Computed values

According to WC, SiGeN<sub>2</sub>O in No. 9 (remark: doubtful: it includes the strain energy of another functional's geometry) has a mixing energy relative to Ge<sub>2</sub>N<sub>2</sub>O and Si<sub>2</sub>N<sub>2</sub>O in the Cmc21 structure of 1.107 meV/atom.